Calculated properties

## aluminum antimonide (AlSb), niobium-for-aluminum substitution
DD-RSH-CAM results
remark: spin-orbit coupling matters here, and is left out; less sure for a partly filled d or f shell; a charge may not be stable
transition level above valence band (+1/0): 0.04 eV
transition level below conduction band (+1/0): 1.75 eV
transition level above valence band (-1/-2): 1.71 eV
transition level below conduction band (-1/-2): 0.08 eV

## hexagonal La2O3, carbon-for-oxygen substitution, M_tot = 1 μ_B at q = +3, M_tot = 2 μ_B at q = +2, metastable state at q = +3
HSE06 hybrid DFT results
remark: one charge is never the lowest (negative U); from an extrapolated curve; such barriers missed their lab check, and real ones can be far lower
classical capture barrier from the configuration-coordinate curves (electron capture at charge +3): 1.06 eV

## α-Al2O3 (R-3c), Ga on Al's site next to Si on Al's site, charge 0, spin 1/2, about C3 symmetry, nucleus: O with 4 Al at 1.82 to 2.02 Å, 4.17 Å from the atom with the most spin, mean of 3 alike
PBEsol on HSE06 geometries results
remark: this charge is never the stable one; the sign means little, as η is near 1
quadrupole coupling eQVzz/h of ¹⁷O: 2.04 MHz

## CH3CHOH adsorbate on Rh(111) predosed with 1.3 hfac per square nanometre, 1.57 nm² cell, hfac: hexafluoroacetylacetonate
optB88-vdW//rev-vdW-DF2 results
remark: the same calculation in rev-vdW-DF2 missed its lab check on clean surfaces
formation energy (against CH4(g), H2O(g) and H2(g)): 0.89 eV

## Si2H6 adsorbed at the bare TiN(111) surface terminated by Ti atoms, molecular adsorption, coverage 1.08 nm⁻²
r2SCAN+rVV10 results
remark: the slab's magnetism is unchecked; the slab's magnetism is probably much exaggerated; at best metastable, as a reacted form is lower in r2SCAN+rVV10
deformation energy of the surface: 0.06 eV
deformation energy of the adsorbate: 2.37 eV
interaction energy of the deformed adsorbate and surface: -4.40 eV
nonlocal dispersion term of the adsorption energy: -0.31 eV

## ordered Mg0.5Zn0.5O (#26), yttrium-for-zinc substitution, ordered alloy, elemental reference states for all atomic chemical potentials
rev-vdW-DF2 with HSE06 band edges results
remark: not checked against measurements
formation energy with Fermi level in mid gap: -4.51 eV
most stable charge with Fermi level in mid gap: 1 e

## Br/Si(100) at a coverage of 13.5 nm⁻² (substrate initially bare with p(2×2) buckled dimers), recoil ejection of Br from the surface, T = 0 K, cell area A = 1.18 nm², outward recoil ⊥ surface, outermost Br bound to 1 surface Si
r2SCAN meta-GGA results
remark: this method missed its lab check on differences between elements' cohesive energies
frozen-atom removal energy (to take neutral Br far away with every atom frozen): 3.62 eV

## aluminum nitride (AlN), phosphorus-for-aluminum substitution, μ_tot(q = 0) = 0 μB, μ_tot(q = -1) = 1 μB
r2SCAN meta-GGA results
remark: one charge is never the lowest (negative U); this method missed its lab check
transition level above valence band (0/-1): 4.23 eV
transition level below conduction band (0/-1): 0.68 eV

## CH3CH2OH adsorbed on the Mo(110) surface precovered with 1.7 × 10^14 C6H6/cm², slab cell with a surface area of 1.75 nm²
r2SCAN+rVV10//rev-vdW-DF2 results
remark: the same calculation in rev-vdW-DF2 missed its lab check on clean surfaces
adsorption energy (negative if bound): -0.87 eV

## gallium nitride (GaN), osmium-for-gallium substitution, lowest-energy structure taken separately for each charge
HSEsol results
remark: not checked against measurements
transition level above valence band (+2/+1): 0.97 eV
pressure coefficient of the transition level's height above the valence band (+2/+1): -8 meV/GPa
pressure coefficient of the transition level's depth below the conduction band (+2/+1): 45 meV/GPa

## In_Zn at the 180° domain wall parallel to (21-30) in hexagonal wurtzite ZnO, array of kinks spaced 2.5 cells apart on an IDB*, wall moves as the kinks move, defect of charge +1, wall area 89 Å²/defect
r2SCAN on r2SCAN+rVV10 geometries results
remark: not checked against measurements; uncorrected for its images' field, which can attract the wall
barrier for the wall to step through the defect (easier direction): 0.239 eV
barrier for the wall to step through the defect (harder direction): 0.240 eV
highest overall climb for the wall to pass the defect (easier direction): 0.515 eV
highest overall climb for the wall to pass the defect (harder direction): 0.527 eV

## monoclinic HfO2, carbon-for-oxygen substitution complexed with a scandium-for-hafnium substitution, S = 1/2 center of charge +2 and roughly C1 symmetry, on the O site coordinated by 3 Hf at 2.08 Å on average
DD-PBE0 on HSE06 geometries results
net spin on all the C atoms: 0.53 electrons
net spin on all the Hf atoms: 0.17 electrons
net spin on all the O atoms: 0.29 electrons
net spin on all the Sc atoms: 0.00 electrons

## gallium arsenide (GaAs), oxygen-for-arsenic substitution complexed with a sulfur-for-arsenic substitution, charge +1, spin 1/2, about Cs symmetry, nucleus: Ga with 4 As at 2.45 Å, 4.08 Å from the atom with the most spin, mean of 2 alike
PBEsol on HSE06 geometries results
remark: this charge is never the stable one; the isotropic part lacks core polarization
isotropic ⁶⁹Ga hyperfine coupling a: 81.6 MHz
axial ⁶⁹Ga hyperfine coupling b (A∥ = a + 2b): 5.71 MHz

## Mg on Pd's site in amorphous Pd80Si20, mean over sites
r2SCAN meta-GGA results
remark: not checked against measurements; a learned potential made the glass; some hops differ from the host atom's; only 2 sites gave a value; sites were chosen for an easy hop of the host's atom
binding energy to a neighbouring Pd vacancy (positive if they attract): 0.10 eV

## the transition state of the gas-phase protolysis Pt(NH2)3F3 + NH3 → Pt(NH2)4F2 + HF, singlet path
ωB97X-D3(BJ) results
H-F distance (forming bond): 1.55 Å
H-F Mayer bond order (forming bond): 0.17

## vapor-phase conversion of Ta(CH3)2Br3 and Al(CH3)3 into Ta(CH3)3Br2 and Al(CH3)2Br by exchange of ligands
r2SCAN-D4//ωB97X-D3(BJ) results
remark: not checked against measurements
reaction enthalpy at 298 K: -19.0 kJ/mol